We ran rev-vdW-DF2//r2SCAN+rVV10 on EtOH adsorbed on a free monolayer of WSe2 (coverage 0.66 per nm², intact) (remark: not checked against measurements) and found that its E$_{slab}$+ads − E$_{slab}$ − E$_{ads}$,free is -0.26 eV.
When a threefold-coordinated Si atom with one dangling bond and three Si neighbours, near the interface between Al$_2$O$_3$ and Si(001) (0.5 Å into the Si from interface 2, the lower (001) face of Si against Al2O3, total charge 0, reaction: Si• + H2O → Si-OH + H) is calculated with DFT-r2SCAN (remark: one path at one site in one model; the released atom ends up bonded, not free; not checked against measurements), the transition-state energy, E$_{TS}$, with the bare neutral dangling bond and H$_2$O in the gas phase as the energy zero is 0.64 eV.
We ran PBEsol on r2SCAN geometries on an extra Zn atom in organosilicate glass (SiCOH) with one methyl group to three Si (Fermi level at mid-gap) (remark: not checked against measurements; the glass is a bond-switching model; no lower charge was tried) and found that its energetically favored charge state is 0.00 e.
We ran HSE06 ΔSCF on r2SCAN geometries on a-InGaZnO (In:Ga:Zn = 1:1:2) (defect-free quenched configuration #3) (remark: such values missed their lab check; a learned potential made the glass) and found that its shift of the mean ΔBE (O 1s − In 3d) from its value in crystalline In$_2$O$_3$ is 0.09 eV, its average O 1s − Ga 2p core-level binding energy difference minus that of crystalline β-Ga$_2$O$_3$ is -0.29 eV and its shift of the mean ΔBE (O 1s − Zn 2p) from its value in crystalline ZnO is -0.34 eV.
When the gas-phase dissociative electron attachment e⁻ + TaCl4(dmp) → TaCl4 + dmp⁻ (dmp: 3-dimethylaminopropyl) is calculated with r2SCAN-D4//ωB97X-D3(BJ) (remark: not checked against measurements), the 0 K thermochemical threshold energy is 3.15 eV.
When Mo in place of one Pd atom 4.5 Å below the Pd(111) surface is calculated with r2SCAN+rVV10 on rescaled rev-vdW-DF2 geometries (remark: the same calculation in rev-vdW-DF2 missed its lab check on pure metals), the substitution energy E$_{sub}$ (Mo on the Pd site, elemental solid reference states) is -1.23 eV.
When Ta at the coincidence interface of Cu(111) with β-Si3N4(0001) (one solute atom per 0.50 nm², matched at 9:1 surface cells, rotated by 0°, Si3N4 strained by -0.3% and -0.3%) is calculated with DFT-r2SCAN (remark: not checked against measurements; an idealized interface, with no sites tried inside the Si3N4; the fracture surfaces are metastable; the conductor would break within itself first), the fracture-surface segregation energy of a solute in Cu, from a bulk substitutional site to the Cu fracture surface, negative if bound is 0.00 eV.
We ran r2SCAN ΔSCF on r2SCAN+rVV10 geometries on a surface Ti atom (bonded to 8 Si, and to O of the adsorbate; level with the adsorbate-free surface's top heavy atom; one of 2 alike) beside intact adsorbed HCOOH on bare C54-phase TiSi$_2$(001) (adsorption density 0.64 nm⁻²) (remark: its lab check passed, but had no case like this; the thin slab distorts; the surface is metastable, as it has a lower form; its calibration, in a metal, may not carry over) and found that its Ti 2p3/2 XPS peak position on a Fermi-referenced binding-energy scale calibrated with one measured line is 453.90 eV.